Relaxed structures from a DFT study of HI adsorbed on Rh(111) precovered with 9.9 CO per nm²

They can include metastable forms and reference structures, such as a clean host or a free molecule. Learned potentials proposed many of the starting structures, and made any amorphous part.

A slab (C10HIO10Rh64), relaxed in rev-vdW-DF2 with the first 32 atoms held:
86
Lattice="10.7803 0 0 -5.3901 9.336 0 0 0 22.5" pbc="T T F"
Rh 0 1.556 6
Rh 2.695 1.556 6
Rh 5.39 1.556 6
Rh 8.085 1.556 6
Rh -1.347 3.89 6
Rh 1.347 3.89 6
Rh 4.043 3.89 6
Rh 6.738 3.89 6
Rh -2.695 6.224 6
Rh 0 6.224 6
Rh 2.695 6.224 6
Rh 5.39 6.224 6
Rh -4.043 8.558 6
Rh -1.348 8.558 6
Rh 1.348 8.558 6
Rh 4.043 8.558 6
Rh 1.347 0.778 8.2
Rh 4.043 0.778 8.2
Rh 6.738 0.778 8.2
Rh 9.433 0.778 8.2
Rh 0 3.112 8.2
Rh 2.695 3.112 8.2
Rh 5.39 3.112 8.2
Rh 8.085 3.112 8.2
Rh -1.347 5.446 8.2
Rh 1.347 5.446 8.2
Rh 4.043 5.446 8.2
Rh 6.738 5.446 8.2
Rh -2.695 7.78 8.2
Rh 0 7.78 8.2
Rh 2.695 7.78 8.2
Rh 5.39 7.78 8.2
Rh 5.393 0.001 10.378
Rh 8.078 0.004 10.38
Rh 1.337 2.342 10.354
Rh 4.042 2.339 10.378
Rh 6.729 2.339 10.354
Rh 9.426 2.34 10.379
Rh -2.694 4.666 10.379
Rh -0.014 4.665 10.362
Rh 2.705 4.661 10.362
Rh 5.385 4.667 10.379
Rh -4.049 7.013 10.385
Rh -1.357 7.008 10.356
Rh 1.343 7.015 10.361
Rh 4.031 7.008 10.354
Rh -5.378 9.328 10.388
Rh -2.71 9.333 10.388
Rh -0.008 1.541 12.64
Rh 2.697 1.546 12.641
Rh 5.387 1.556 12.627
Rh 8.081 1.56 12.627
Rh 1.342 3.905 12.573
Rh 6.737 3.898 12.632
Rh -2.707 6.229 12.643
Rh 0.015 6.216 12.558
Rh 2.672 6.218 12.561
Rh 5.393 6.23 12.645
Rh -4.048 8.562 12.646
Rh -1.355 8.569 12.646
Rh 4.049 8.569 12.649
Rh -1.322 3.906 12.664
Rh 4.01 3.91 12.66
Rh 1.347 8.528 12.664
C 1.342 2.399 13.986
C -1.307 6.981 14.006
C 3.99 6.981 14.011
C 4.083 0.823 14.083
C 9.362 0.822 14.087
C 6.729 2.345 14.063
C 6.723 5.397 14.075
C -1.281 3.939 14.515
C 3.956 3.939 14.512
C 1.338 8.486 14.517
O 6.73 2.345 15.242
O 1.342 2.492 15.18
O -1.165 6.894 15.179
O 3.848 6.894 15.183
O 4.102 0.839 15.263
O 9.347 0.839 15.267
O 6.725 5.403 15.259
I -4.051 8.443 15.451
H 1.345 0.732 15.744
O -1.269 3.944 15.662
O 3.942 3.942 15.659
O 1.336 8.481 15.663

A slab (C10HIO10Rh64), relaxed in rev-vdW-DF2 with the first 32 atoms held:
86
Lattice="10.7803 0 0 -5.3901 9.336 0 0 0 22.5" pbc="T T F"
Rh 0 1.556 6
Rh 2.695 1.556 6
Rh 5.39 1.556 6
Rh 8.085 1.556 6
Rh -1.347 3.89 6
Rh 1.347 3.89 6
Rh 4.043 3.89 6
Rh 6.738 3.89 6
Rh -2.695 6.224 6
Rh 0 6.224 6
Rh 2.695 6.224 6
Rh 5.39 6.224 6
Rh -4.043 8.558 6
Rh -1.348 8.558 6
Rh 1.348 8.558 6
Rh 4.043 8.558 6
Rh 1.347 0.778 8.2
Rh 4.043 0.778 8.2
Rh 6.738 0.778 8.2
Rh 9.433 0.778 8.2
Rh 0 3.112 8.2
Rh 2.695 3.112 8.2
Rh 5.39 3.112 8.2
Rh 8.085 3.112 8.2
Rh -1.347 5.446 8.2
Rh 1.347 5.446 8.2
Rh 4.043 5.446 8.2
Rh 6.738 5.446 8.2
Rh -2.695 7.78 8.2
Rh 0 7.78 8.2
Rh 2.695 7.78 8.2
Rh 5.39 7.78 8.2
Rh 2.688 0.006 10.372
Rh 5.396 0 10.379
Rh -1.353 2.344 10.375
Rh 1.346 2.344 10.367
Rh 4.04 2.34 10.367
Rh 6.726 2.343 10.362
Rh -2.69 4.663 10.366
Rh -0.006 4.667 10.371
Rh 2.693 4.667 10.363
Rh 5.385 4.668 10.36
Rh -1.354 7.008 10.357
Rh 1.349 7.017 10.393
Rh 4.035 7.003 10.366
Rh 6.724 7.015 10.37
Rh -5.39 9.335 10.374
Rh 2.682 9.333 10.389
Rh -0.015 1.556 12.624
Rh 8.083 1.558 12.636
Rh 4.045 3.886 12.559
Rh 6.739 3.92 12.644
Rh -2.724 6.221 12.595
Rh -0.016 6.238 12.592
Rh -4.021 8.573 12.648
Rh -1.353 8.559 12.578
Rh 1.3 8.575 12.635
Rh 4.026 8.569 12.632
Rh 2.69 1.56 12.677
Rh 5.396 1.555 12.661
Rh -1.342 3.914 12.669
Rh 1.34 3.915 12.664
Rh 2.687 6.222 12.679
Rh 5.381 6.221 12.651
C 4.071 2.372 14.018
C -1.404 6.976 13.962
C 9.484 0.793 14.056
C 1.243 2.33 14.073
C 6.976 2.485 14.084
C 6.572 5.395 14.115
C 4.062 7.007 14.077
C 1.749 5.208 14.174
C -1.265 3.996 14.521
C -3.942 8.619 14.502
O 9.475 0.792 15.247
O 4.087 2.483 15.194
O -1.404 7.006 15.153
O 1.246 2.301 15.251
O 6.952 2.482 15.261
O 1.683 5.23 15.343
O 6.647 5.433 15.286
O 4.088 7.043 15.257
I 1.035 8.611 15.36
O -3.905 8.636 15.648
H 7.854 0.048 15.693
O -1.219 4.04 15.665

A slab (C10HIO10Rh64), relaxed in rev-vdW-DF2 with the first 32 atoms held:
86
Lattice="10.7803 0 0 -5.3901 9.336 0 0 0 22.5" pbc="T T F"
Rh 0 1.556 6
Rh 2.695 1.556 6
Rh 5.39 1.556 6
Rh 8.085 1.556 6
Rh -1.347 3.89 6
Rh 1.347 3.89 6
Rh 4.043 3.89 6
Rh 6.738 3.89 6
Rh -2.695 6.224 6
Rh 0 6.224 6
Rh 2.695 6.224 6
Rh 5.39 6.224 6
Rh -4.043 8.558 6
Rh -1.348 8.558 6
Rh 1.348 8.558 6
Rh 4.043 8.558 6
Rh 1.347 0.778 8.2
Rh 4.043 0.778 8.2
Rh 6.738 0.778 8.2
Rh 9.433 0.778 8.2
Rh 0 3.112 8.2
Rh 2.695 3.112 8.2
Rh 5.39 3.112 8.2
Rh 8.085 3.112 8.2
Rh -1.347 5.446 8.2
Rh 1.347 5.446 8.2
Rh 4.043 5.446 8.2
Rh 6.738 5.446 8.2
Rh -2.695 7.78 8.2
Rh 0 7.78 8.2
Rh 2.695 7.78 8.2
Rh 5.39 7.78 8.2
Rh 2.686 0.005 10.374
Rh 1.34 2.341 10.368
Rh 4.039 2.336 10.361
Rh 6.728 2.339 10.365
Rh 9.426 2.341 10.379
Rh -2.691 4.66 10.367
Rh -0.006 4.664 10.374
Rh 2.698 4.666 10.359
Rh 5.381 4.668 10.353
Rh -1.355 7.008 10.364
Rh 1.347 7.013 10.393
Rh 4.032 7.008 10.367
Rh 6.726 7.012 10.369
Rh 0.009 9.335 10.392
Rh 2.679 9.332 10.393
Rh 5.39 9.333 10.376
Rh 4.039 3.893 12.492
Rh 8.075 1.546 12.634
Rh -0.012 1.551 12.622
Rh 6.718 3.901 12.632
Rh -2.728 6.205 12.612
Rh -0.02 6.229 12.585
Rh 5.383 6.206 12.649
Rh -1.353 8.547 12.586
Rh -4.036 8.56 12.645
Rh 4.023 8.562 12.636
Rh 2.703 1.561 12.689
Rh 5.373 1.566 12.697
Rh -1.345 3.9 12.665
Rh 1.356 3.9 12.671
Rh 2.689 6.211 12.69
Rh 1.316 8.549 12.654
C -1.396 6.978 13.973
C 9.481 0.823 14.056
C 1.305 2.324 14.084
C 6.773 2.406 14.072
C 6.643 5.416 14.103
C 4.106 6.991 14.078
C 4.025 1.435 14.206
C 1.835 5.146 14.193
C -1.296 3.957 14.518
C -3.968 8.597 14.5
O 9.478 0.82 15.247
O -1.376 6.995 15.163
O 1.264 2.307 15.261
O 6.819 2.437 15.252
O 6.689 5.428 15.278
O 4.143 7.026 15.258
O 4.012 1.417 15.376
O 1.789 5.151 15.363
I 1.157 8.472 15.396
O -3.927 8.615 15.645
O -1.265 3.988 15.663
H 2.561 9.293 15.711

A slab (C10HIO10Rh64), relaxed in rev-vdW-DF2 with the first 32 atoms held:
86
Lattice="10.7803 0 0 -5.3901 9.336 0 0 0 22.5" pbc="T T F"
Rh 0 1.556 6
Rh 2.695 1.556 6
Rh 5.39 1.556 6
Rh 8.085 1.556 6
Rh -1.347 3.89 6
Rh 1.347 3.89 6
Rh 4.043 3.89 6
Rh 6.738 3.89 6
Rh -2.695 6.224 6
Rh 0 6.224 6
Rh 2.695 6.224 6
Rh 5.39 6.224 6
Rh -4.043 8.558 6
Rh -1.348 8.558 6
Rh 1.348 8.558 6
Rh 4.043 8.558 6
Rh 1.347 0.778 8.2
Rh 4.043 0.778 8.2
Rh 6.738 0.778 8.2
Rh 9.433 0.778 8.2
Rh 0 3.112 8.2
Rh 2.695 3.112 8.2
Rh 5.39 3.112 8.2
Rh 8.085 3.112 8.2
Rh -1.347 5.446 8.2
Rh 1.347 5.446 8.2
Rh 4.043 5.446 8.2
Rh 6.738 5.446 8.2
Rh -2.695 7.78 8.2
Rh 0 7.78 8.2
Rh 2.695 7.78 8.2
Rh 5.39 7.78 8.2
Rh 0.005 0.003 10.384
Rh 8.082 0.005 10.371
Rh -1.352 2.344 10.378
Rh 1.34 2.341 10.359
Rh 4.036 2.341 10.385
Rh 6.723 2.335 10.351
Rh -2.688 4.665 10.375
Rh -0.009 4.667 10.374
Rh 2.692 4.665 10.369
Rh 5.386 4.665 10.367
Rh -4.042 7.003 10.38
Rh -1.354 7.011 10.356
Rh 1.34 7.004 10.372
Rh 4.032 7.01 10.351
Rh -2.71 9.333 10.394
Rh 0.005 9.332 10.385
Rh 2.688 1.547 12.64
Rh 5.379 1.549 12.629
Rh 8.08 1.546 12.63
Rh 1.349 3.898 12.633
Rh 6.73 3.889 12.618
Rh -2.705 6.233 12.64
Rh 0.009 6.224 12.624
Rh 2.696 6.219 12.586
Rh 5.392 6.227 12.578
Rh -4.092 8.543 12.644
Rh 4.05 8.535 12.555
Rh -1.357 8.566 12.638
Rh -0.008 1.542 12.661
Rh -1.351 3.9 12.66
Rh 4.037 3.922 12.677
Rh 1.384 8.541 12.676
C 1.355 2.387 14.039
C 6.748 5.37 14.031
C 4.033 0.783 14.088
C 9.382 1.093 14.099
C 6.699 2.347 14.057
C 1.363 5.477 14.054
C -1.312 7.021 14.055
C -1.342 3.984 14.512
C 4.029 4.007 14.526
C 1.48 8.535 14.524
O 1.357 2.393 15.235
O 6.697 2.352 15.237
O 6.674 5.401 15.214
O 1.427 5.519 15.231
O -1.28 7.006 15.235
O 4.042 0.793 15.267
O 9.339 0.986 15.271
I -4.322 8.343 15.359
H 1.11 0.636 15.69
O -1.333 4.028 15.658
O 4.025 4.035 15.673
O 1.527 8.538 15.671

A slab (C10HIO10Rh64), relaxed in rev-vdW-DF2 with the first 32 atoms held:
86
Lattice="10.7803 0 0 -5.3901 9.336 0 0 0 22.5" pbc="T T F"
Rh 0 1.556 6
Rh 2.695 1.556 6
Rh 5.39 1.556 6
Rh 8.085 1.556 6
Rh -1.347 3.89 6
Rh 1.347 3.89 6
Rh 4.043 3.89 6
Rh 6.738 3.89 6
Rh -2.695 6.224 6
Rh 0 6.224 6
Rh 2.695 6.224 6
Rh 5.39 6.224 6
Rh -4.043 8.558 6
Rh -1.348 8.558 6
Rh 1.348 8.558 6
Rh 4.043 8.558 6
Rh 1.347 0.778 8.2
Rh 4.043 0.778 8.2
Rh 6.738 0.778 8.2
Rh 9.433 0.778 8.2
Rh 0 3.112 8.2
Rh 2.695 3.112 8.2
Rh 5.39 3.112 8.2
Rh 8.085 3.112 8.2
Rh -1.347 5.446 8.2
Rh 1.347 5.446 8.2
Rh 4.043 5.446 8.2
Rh 6.738 5.446 8.2
Rh -2.695 7.78 8.2
Rh 0 7.78 8.2
Rh 2.695 7.78 8.2
Rh 5.39 7.78 8.2
Rh 8.085 0.011 10.345
Rh 1.344 7.004 10.348
Rh 0 0.002 10.37
Rh 2.685 0 10.378
Rh 5.388 0.002 10.361
Rh -1.353 2.345 10.372
Rh 1.344 2.333 10.38
Rh 4.043 2.338 10.378
Rh 6.728 2.348 10.368
Rh -0.012 4.661 10.359
Rh 2.688 4.677 10.386
Rh 5.4 4.663 10.373
Rh 8.083 4.67 10.382
Rh -4.036 6.992 10.378
Rh -1.356 6.999 10.36
Rh 4.049 6.985 10.371
Rh 1.362 8.527 12.51
Rh 8.065 1.529 12.642
Rh 3.997 3.91 12.614
Rh 0.019 6.247 12.565
Rh 2.644 6.268 12.591
Rh -1.332 8.567 12.646
Rh 3.988 8.566 12.571
Rh -0.046 1.532 12.71
Rh 2.669 1.55 12.699
Rh 5.394 1.516 12.658
Rh -1.337 3.895 12.662
Rh 1.318 3.892 12.686
Rh 6.721 3.877 12.707
Rh -2.667 6.232 12.678
Rh 5.372 6.239 12.651
Rh -4.08 8.554 12.692
C -1.236 7.067 14.027
C 4.356 0.585 14.149
C 1.413 0.732 14.13
C 9.3 0.711 14.074
C 6.74 2.096 14.112
C 2.774 3.279 14.111
C -2.692 4.67 14.089
C 5.182 4.721 14.076
C -0.038 3.666 14.189
C 5.968 7.417 14.174
O 9.294 0.601 15.249
I 2.181 6.844 15.193
O -1.104 7 15.203
O 4.309 0.601 15.319
O 1.388 0.775 15.303
O 6.752 2.114 15.286
O 2.781 3.26 15.284
O 5.184 4.703 15.253
O 8.067 4.696 15.264
O 5.888 7.429 15.346
O -0.047 3.626 15.358
H 3.736 7.136 15.69

A slab (C10O10Rh64), relaxed in rev-vdW-DF2 with the first 32 atoms held:
84
Lattice="10.7803 0 0 -5.3901 9.336 0 0 0 22.5" pbc="T T F"
Rh 0 1.556 6
Rh 2.695 1.556 6
Rh 5.39 1.556 6
Rh 8.085 1.556 6
Rh -1.347 3.89 6
Rh 1.347 3.89 6
Rh 4.043 3.89 6
Rh 6.738 3.89 6
Rh -2.695 6.224 6
Rh 0 6.224 6
Rh 2.695 6.224 6
Rh 5.39 6.224 6
Rh -4.043 8.558 6
Rh -1.348 8.558 6
Rh 1.348 8.558 6
Rh 4.043 8.558 6
Rh 1.347 0.778 8.2
Rh 4.043 0.778 8.2
Rh 6.738 0.778 8.2
Rh 9.433 0.778 8.2
Rh 0 3.112 8.2
Rh 2.695 3.112 8.2
Rh 5.39 3.112 8.2
Rh 8.085 3.112 8.2
Rh -1.347 5.446 8.2
Rh 1.347 5.446 8.2
Rh 4.043 5.446 8.2
Rh 6.738 5.446 8.2
Rh -2.695 7.78 8.2
Rh 0 7.78 8.2
Rh 2.695 7.78 8.2
Rh 5.39 7.78 8.2
Rh 1.343 7.007 10.34
Rh 5.39 0.002 10.362
Rh 8.081 0.006 10.364
Rh 10.778 0.001 10.371
Rh 1.34 2.335 10.378
Rh 4.04 2.337 10.36
Rh 6.743 2.344 10.372
Rh 9.425 2.344 10.377
Rh -0.001 4.666 10.373
Rh 2.7 4.656 10.358
Rh 5.402 4.671 10.391
Rh 8.086 4.665 10.373
Rh -1.36 6.995 10.377
Rh 4.047 7.004 10.37
Rh 6.732 6.997 10.363
Rh -2.69 9.333 10.38
Rh 1.347 8.531 12.496
Rh 0.008 1.536 12.598
Rh 5.381 1.557 12.642
Rh 4.014 3.905 12.553
Rh 2.678 6.236 12.575
Rh 0.014 6.259 12.577
Rh -4.043 8.568 12.626
Rh 2.711 1.51 12.689
Rh 8.071 1.529 12.69
Rh -1.304 3.902 12.664
Rh 1.362 3.906 12.729
Rh 6.739 3.868 12.65
Rh -2.731 6.226 12.672
Rh 5.366 6.243 12.666
Rh -1.285 8.553 12.729
Rh 3.991 8.57 12.708
C 1.263 0.768 14.074
C 4.121 0.801 14.133
C 6.599 2.296 14.097
C -2.625 4.691 14.074
C 3.899 6.963 14.057
C -3.964 7.158 14.09
C 8.934 0.528 14.214
C 0.004 3.682 14.21
C 2.839 3.869 14.17
C -0.491 7.34 14.175
O 1.206 0.816 15.246
O -2.656 4.691 15.248
O 3.832 6.858 15.228
O 4.101 0.837 15.306
O 6.595 2.33 15.27
O 2.941 3.87 15.333
O -4 7.157 15.264
O -0.416 7.288 15.341
O 9.005 0.575 15.378
O -0.027 3.589 15.373
